Computed values

amorphous multicomponent oxide with In, Ga and Zn cations in a mole ratio of 1:3:2, 16 O atoms (those within 4 Å of the defect) at an O vacancy holding one H (charge -1; as H on metal; the missing O was bonded to 1 In, 1 Ga and 1 Zn; nearest metals Zn at 1.5 Å, Ga at 1.6 Å, In at 2.4 Å, Ga at 3.1 Å and Zn at 3.3 Å)
functional: r²SCAN
remark: not checked against measurements; a learned potential made the glass; the structure isn't a minimum in HSE06; metals trap two of the electrons, and in HSE06 such forms are almost never as stable as charge +1; without the cell's charged background, about 0.2 eV higher per unit of positive charge
mean initial-state chemical shift in O 1s binding energy with respect to the same sites in the defect-free host: -0.07 eV